Computed values

At the binary-encounter-Bethe (BEB) theory on G0W0 levels//ωB97X-D3(BJ) level, gaseous TiCl2(NMe2) (name: dichloro(dimethylamido)titanium) (remark: not checked against measurements) shows a total EI cross section (70 eV) of 18.9 Å², a total EI cross section (100 eV) of 18.3 Å², a total EI cross section (200 eV) of 14.5 Å², a total EI cross section (500 eV) of 8.46 Å² and a total EI cross section (1000 eV) of 5.12 Å².